Computed values

Formula  Symmetry  System  Method  Longest distance from I to its first shell of neighbours [Å]  Change in volume [%]
C3H4I2O2  #14  P = 0.5 GPa  HSE06+D3  2.139  -5.684